Calculated properties

Task: estimate the PET-OMat-S (machine-learned potential) result for Mn2CuAuIn8 (space group #89) (+1% uniaxial strain along [110]).
Answer: energy relative to the unstrained structure 0.427 meV atom⁻¹ and uniaxial tensile stress (negative in compression) 0.683 GPa